Calculated properties

Task: estimate the r²SCAN result for Er on the Zn site in zinc blende ZnSe.
Answer: QTAIM charge of the Er atom with the defect in the +1 charge state 1.86 e